First-principles data

## TaCl4 + OCH2CF3 dissociation channel of the isolated TaCl4(OCH2CF3) molecule
ωB97M-V//ωB97X-D3(BJ) results
remark: not checked against measurements
bond dissociation energy (BDE) at 0 K: 3.92 eV

## isolated system of one neutral germanium atom and one neutral rhodium atom, lowest unrestricted SCF solution located
scalar-relativistic r2SCAN results
expectation value of S² at a separation of 1.3 Å: 0.75
expectation value of S² at a separation of 1.4 Å: 0.75
expectation value of S² at a separation of 1.5 Å: 0.75
expectation value of S² at a separation of 1.6 Å: 0.75
expectation value of S² at a separation of 1.8 Å: 0.76
expectation value of S² at a separation of 2 Å: 0.76

## lanthanum-doped ZrO2 in the polar Pca2_1 phase, La on 6.25% of cation sites with compensating V_O on 1.56% of O sites, single-domain (001) epitaxial film at +2% in-plane biaxial strain, single Zr30La2O63 SQS, 1 ∥ long axis, 3 ∥ polarization defined relative to the fluorite phase
DFT (LDA) results
remark: not checked against measurements
effective piezoelectric coefficient d33,f of a clamped film along the film normal: -7.20 pm/V

## OH-terminated α-cristobalite SiO2(101) with 4.9 single Si-OH groups per nm², band of the Hf-O stretch of O bonded to C and Hf (2 modes per cell) at the reacting site after the step O-H* + Hf(OMe)4 → O-Hf(OMe)3* + MeOH, 1.6 nm² surface cell
r2SCAN+rVV10 results
remark: the product may have lower forms; less sure, as it couples to atoms that were held
relative weight of the specified vibration in the band: 66 %

## AlH2(NH3) → AlH(NH3) + H (gas phase)
r2SCAN-D4//ωB97X-D3(BJ) results
remark: not checked against measurements
bond dissociation energy (BDE) at 0 K: 2.74 eV

## Ir(CH2CHCH2)3 on Ir(111) with 3.7 preadsorbed CH3C per nm², supercell area of 1.61 nm²
rev-vdW-DF2 results
adsorbate net charge from Bader charge analysis: -0.01 e
work function shift upon adsorption: -0.56 eV
harmonic ν_max of the adsorbate: 3111 1/cm

## bare (110) face of molybdenum, MoO2Cl2 adsorbed on a full inhibitor layer of methoxytrimethylsilane (bound by SiMe3(OMe) → SiC4H11O* + ½ H2; 2.6 per nm²), surface cell area 1.54 nm²
optB88-vdW//r2SCAN+rVV10 results
remark: not checked against measurements
energy of molecular adsorption, with negative values meaning bound: -4.17 eV

## H-passivated Si(001)-2×1, band of the antisymmetric stretch of H bonded to two Si (one mode per cell) at the reacting site after the step H* + H* → H2(g) (with both atoms from the first of two neighbouring top atoms that aren't dimerised (SiH-H and SiH-H); each site atom also has an outer H), 2.4 nm² surface cell
DFT-PBEsol results
remark: the product may have lower forms
harmonic normal-mode frequency: 1538 1/cm

## a-InGaZnO4 (low density, 5.53 g/cc), In atom (bonded to 5 O; 3.63 Å from the defect) at interstitial H (charge +1; as a hydroxyl; nearest metals Zn at 2.5 Å, In at 2.6 Å, In at 2.6 Å, In at 2.7 Å and Ga at 2.9 Å)
DFT-r2SCAN results
remark: such values missed their lab check, which had only other elements; a learned potential made the glass
¹¹⁵In nuclear quadrupole coupling constant (C_Q): -118 MHz
ηQ: 0.88

## an O vacancy holding two H in amorphous In-Ga oxide (In:Ga = 3:1), mean over sites
DFT-HSE06 results
remark: a learned potential made the glass; not checked against measurements; the RPA puts such levels lower in energy
(+2/0) transition level below the conduction band: -0.98 eV
trap depth below EC of the (+2/0) level, after any downhill migration hop in each charge state: -0.86 eV

## (Fe_WV_S) pair in suspended monolayer 2H-WS2
r2SCAN+rVV10 results
remark: a lower bound, as the guest's own compounds aren't counted; not checked against measurements
formation energy at q = 0 under tungsten-rich conditions with body-centered cubic iron as the Fe source: 3.84 eV
formation energy at q = 0 under sulfur-rich conditions with body-centered cubic iron as the Fe source: 2.56 eV

## monoclinic HfZrO4 (HZO) in Pc, nitrogen–vacancy complex (N_O–V_O), polar orthorhombic phase, Hf and Zr in alternate (001) planes, charge -1, on the O site with 2 Hf at 2.12 to 2.24 Å and 2 Zr at 2.15 to 2.26 Å and the O site with 2 Hf at 2.13 to 2.25 Å and 2 Zr at 2.13 to 2.26 Å, atom: N with 2 Hf at 2.08 to 2.13 Å, 2 Zr at 2.11 to 2.23 Å and 3 O at 2.59 to 2.70 Å, part of the defect
HSE06 ΔSCF on r2SCAN geometries results
remark: such values missed their lab check
ΔEB(N 1s) relative to N_O (q = -1): 0.10 eV

## monoclinic (P21/c) HfO2 with Ba on 3.12% of the cation sites and compensating vacancies on 1.56% of the O sites, clamped to the polar phase's (001) plane at -1% biaxial strain, in its own lowest orientation, one quasi-random Hf31BaO63 cell
DFT (LDA) results
remark: not checked against measurements
energy relative to the polar orthorhombic Pca2_1 film: -25.3 meV per formula unit

## Cu atom occupying an Ti site in amorphous TiN, mean value over the sites sampled
RPBE on r2SCAN geometries results
remark: not checked against measurements; a learned potential made the glass
site-substitution energy against elemental bulk Cu and Ti: 2.96 eV

## amorphous In2O3, In atom (neighbours O at 2.03, 2.10, 2.16, 2.20 and 2.25 Å; nearest metal In at 3.32 Å; 2.56 Å from the defect) at interstitial H (charge +1; as a hydroxyl; nearest metals In at 2.6 Å, In at 2.7 Å, In at 2.8 Å, In at 2.9 Å and In at 3.1 Å)
HSE06 on r2SCAN geometries results
remark: such values missed their lab check, which had only other elements; a learned potential made the glass
¹¹⁵In nuclear quadrupole coupling constant (C_Q): -222 MHz
ηQ: 0.78

## amorphous multicomponent oxide with In, Ga and Zn cations in a mole ratio of 4:1:1, O atom (bonded to 3 In and 1 Zn; 3.67 Å from the defect) at an O vacancy holding one H (charge +1; as H on metal; the missing O was bonded to 2 In, 1 Ga and 1 Zn; nearest metals In at 2.1 Å, Ga at 2.1 Å, In at 2.2 Å, Zn at 2.4 Å and Zn at 3.4 Å)
HSE06 on r2SCAN geometries results
remark: such values missed their lab check; a learned potential made the glass
NQCC C_Q for ¹⁷O: -2.91 MHz